{"formula": "cinnabar (mercury sulfide)", "case": "lead replacing mercury (Pb(Hg)), on 1 of 12 sublattice sites", "xc": "rVV10", "energy of substitution [eV]": -0.52}
{"formula": "Bi2Si3O9", "sg": "P63/m", "case": "Cr substituting for Bi, 1 in 4", "xc": "r2SCAN+rVV10", "remark": "doubtful: it includes the strain energy of another functional's geometry", "energy of substitution [eV]": -0.34}
{"formula": "TaWMo3N5", "sg": "P3m1", "case": "Ti substituting for W, 1 in 4", "xc": "PBEsol", "energy of substitution [eV]": -3.88}
{"formula": "Ni6SiSb", "sg": "P4/mmm", "case": "Sn substituting for Si, 1 in 4", "xc": "PBEsol", "energy of substitution [eV]": 1.29}
{"formula": "MgHfCu₄", "sg": "F-43m", "case": "cobalt replacing copper (Co(Cu)), on 1 of 16 sublattice sites", "xc": "LDA", "remark": "doubtful: it includes the strain energy of another functional's geometry", "energy of substitution [eV]": -0.06}
{"formula": "CrRh₃", "sg": "Pm-3m", "case": "nickel replacing chromium (Ni(Cr)), on 1 of 8 sublattice sites", "xc": "SevenNet-0 (machine-learned potential)", "energy of substitution [eV]": 0.82}
{"formula": "BaCu₂O₂", "sg": "I4₁/amd", "case": "nickel replacing copper (Ni(Cu)), on 1 of 12 sublattice sites", "xc": "r2SCAN+rVV10", "energy of substitution [eV]": 0.43}
{"formula": "PtIn₅", "sg": "Fmmm", "case": "zinc replacing indium (Zn(In)) (site 2 of 3), on 1 of 20 sublattice sites", "xc": "OFR2", "remark": "doubtful: it includes the strain energy of another functional's geometry", "energy of substitution [eV]": 0.24}
{"formula": "SrMg₉Y₂", "sg": "C2/m", "case": "cadmium replacing magnesium (Cd(Mg)) (site 2 of 3), on 1 of 27 sublattice sites", "xc": "PBEsol", "energy of substitution [eV]": -0.46}
{"formula": "CaZrSi2O7", "sg": "C2", "case": "B substituting for Si, 1 in 6", "xc": "HSE06", "remark": "doubtful: it includes the strain energy of another functional's geometry", "energy of substitution [eV]": 4.40}
{"formula": "CaB₂C₂", "sg": "I4/mcm", "case": "indium replacing calcium (In(Ca)), on 1 of 8 sublattice sites", "xc": "PBEsol", "energy of substitution [eV]": 4.36}
{"formula": "YCuSnS₃", "sg": "Ama2", "case": "cadmium replacing copper (Cd(Cu)), on 1 of 6 sublattice sites", "xc": "r2SCAN+rVV10", "remark": "doubtful: it includes the strain energy of another functional's geometry", "energy of substitution [eV]": 1.37}
{"formula": "Pb7S5Se2", "sg": "C2/m", "case": "Bi substituting for Pb (site 1 of 4), 1 in 21", "xc": "PBEsol", "energy of substitution [eV]": 0.83}
{"formula": "Mg₅ZnO₆", "sg": "R32", "case": "indium replacing zinc (In(Zn)), on 1 of 4 sublattice sites", "xc": "MACE-MPA-0 (machine-learned potential)", "energy of substitution [eV]": 0.80}
{"formula": "Fr₂LiYAt₆", "sg": "I4/mmm", "case": "bromine replacing astatine (Br(At)), on 1 of 18 sublattice sites", "xc": "r²SCAN", "energy of substitution [eV]": -0.77}
{"formula": "K2NiF4-type Ca2SiO4", "sg": "I4/mmm", "case": "Ag substituting for Ca, 1 in 10", "xc": "HSE06", "remark": "doubtful: it includes the strain energy of another functional's geometry", "energy of substitution [eV]": 7.96}
{"formula": "BaCa₂Au₂", "sg": "I4/mmm", "case": "gallium replacing gold (Ga(Au)), on 1 of 10 sublattice sites", "xc": "PBEsol", "energy of substitution [eV]": 0.87}
{"formula": "CdSnZn2Te4", "sg": "I-4", "case": "Sb substituting for Cd, 1 in 4", "xc": "r²SCAN", "remark": "doubtful", "energy of substitution [eV]": 2.27}
{"formula": "cobalt distannide", "sg": "I4/mcm", "case": "gold replacing cobalt (Au(Co)), on 1 of 8 sublattice sites", "xc": "HSE06", "remark": "doubtful: it includes the strain energy of another functional's geometry", "energy of substitution [eV]": -0.05}
{"formula": "stannite Cu2ZnSiTe4", "sg": "I-42m", "case": "Sn substituting for Si, 1 in 4", "xc": "PET-OMat-S (machine-learned potential)", "energy of substitution [eV]": -0.27}
{"formula": "tetragonal Pt₃Al", "sg": "P4/mbm", "case": "sodium replacing aluminum (Na(Al)), on 1 of 8 sublattice sites", "xc": "PBEsol", "energy of substitution [eV]": 2.94}
{"formula": "TaNi7", "sg": "P-6m2", "case": "Pd substituting for Ni (site 1 of 3), 1 in 21", "xc": "LDA", "remark": "doubtful: it includes the strain energy of another functional's geometry", "energy of substitution [eV]": 0.03}
{"formula": "LuIr₃B₂", "sg": "P6/mmm", "case": "strontium replacing lutetium (Sr(Lu)), on 1 of 6 sublattice sites", "xc": "PET-OMAD-S (machine-learned potential)", "energy of substitution [eV]": 0.99}
{"formula": "ZrPt₆Sn", "sg": "P4/mmm", "case": "gallium replacing tin (Ga(Sn)), on 1 of 4 sublattice sites", "xc": "PBEsol", "energy of substitution [eV]": -0.28}
{"formula": "Pb₇S₄Se₃", "sg": "C2/m", "case": "chlorine replacing selenium (Cl(Se)) (site 2 of 2), on 1 of 9 sublattice sites", "xc": "PBEsol", "energy of substitution [eV]": -0.30}
{"formula": "Bi₄Sb₂Se₄Te₅", "sg": "P1", "case": "lead replacing antimony (Pb(Sb)) (next to 4 Se and 2 Te), on 1 of 4 sublattice sites", "xc": "rVV10", "energy of substitution [eV]": -0.30}
{"formula": "Sb2AsS2", "sg": "C2/m", "case": "Rh substituting for Sb (3-fold site), 1 in 12", "xc": "rev-vdW-DF2", "energy of substitution [eV]": 0.65}
{"formula": "RbGaSbH", "sg": "P3m1", "case": "tellurium replacing antimony (Te(Sb)), on 1 of 9 sublattice sites", "xc": "PBEsol", "remark": "doubtful", "energy of substitution [eV]": -0.05}
{"formula": "Zr₃WN₆", "sg": "Cmc2₁", "case": "niobium replacing tungsten (Nb(W)), on 1 of 4 sublattice sites", "xc": "HSE06", "remark": "doubtful: it includes the strain energy of another functional's geometry", "energy of substitution [eV]": 0.63}
{"formula": "cadmium gallate", "sg": "P-42m", "case": "germanium replacing gallium (Ge(Ga)), on 1 of 8 sublattice sites", "xc": "PBEsol", "remark": "doubtful", "energy of substitution [eV]": 0.88}
{"formula": "dititanium carbide", "sg": "I4₁/amd", "case": "lead replacing titanium (Pb(Ti)), on 1 of 16 sublattice sites", "xc": "PET-MAD-S 1.6 (machine-learned potential)", "energy of substitution [eV]": 3.17}
{"formula": "CaRu₂P₂", "sg": "I4/mmm", "case": "magnesium replacing calcium (Mg(Ca)), on 1 of 5 sublattice sites", "xc": "TM", "remark": "doubtful: it includes the strain energy of another functional's geometry", "energy of substitution [eV]": 1.40}